DFT results

Within GW (G₀W₀@r2SCAN), double perovskite Ba2MoNiO6 [Fm-3m] is found to have a calculated least direct gap of 2.98 eV, a quasiparticle weight at valence top of 0.66 and a quasiparticle weight at conduction bottom of 0.75.